We ran PET-OMAD-S (machine-learned potential) on GePb4Sn (P3m1, trigonal) and found that its E_f is 0.23 eV atom⁻¹.